With r2SCAN, we obtain for Cr23C6-type B₆Fe₂₃ (Fm-3m, #225) a magnetic moment of 1.97 μB per atom.
Calculations on Ga₄Sb₂SeSn (I-42m, #121) with HSE06 yield a magnetic moment of 0.00 μB per atom.
Calculations on ordered W₀.₅Mo₀.₅O₂ (Cmmm, #65) with r2SCAN+U yield a magnetic moment of 0.67 μB per atom.
Calculations on Ag3Hg (P63/mmc) with r2SCAN yield a magnetic moment of 0.00 μB per atom.
Calculations on AcB₆ (Pm-3m, #221) with r2SCAN yield a magnetic moment of 0.00 μB per atom.
With r2SCAN, we obtain for GeSi3 (I-42d) a magnetic moment of 0.00 μB per atom.
Calculations on NaLaW2O8 (I-4) with HSE06 yield a magnetic moment of 0.00 μB per atom.
Calculations on CaBe2Ge2-type GdIr₂Si₂ with r2SCAN+rVV10 yield a magnetic moment of 0.00 μB per atom.
Calculations on Ga₃Ru₄W (Im-3m, #229) with rev-vdW-DF2 yield a magnetic moment of 0.00 μB per atom.
Calculations on Ag₈Al₄Sr (I4/mmm, #139) with r2SCAN yield a magnetic moment of 0.00 μB per atom.
With r2SCAN, we obtain for PrTl₃ (Pm-3m, #221) (remark: 4f moments left out) a magnetic moment of 0.00 μB per atom.
With r2SCAN, we obtain for La₆Pd₁₃Zn₄ (Im-3m, #229) a magnetic moment of 0.00 μB per atom.
Calculations on T′-Sm2CuO4 (I4/mmm) with r2SCAN (remark: 4f moments left out) yield a magnetic moment of 0.00 μB per atom.
Calculations on RuSn₂ (I4/mcm, #140) with r2SCAN+rVV10 yield a magnetic moment of 0.00 μB per atom.
Calculations on BiSb₄Sc₅ (C2/m, #12) with r2SCAN yield a magnetic moment of 0.00 μB per atom.
With r2SCAN, we obtain for C₂NZr₆ (C2/m, #12) a magnetic moment of 0.00 μB per atom.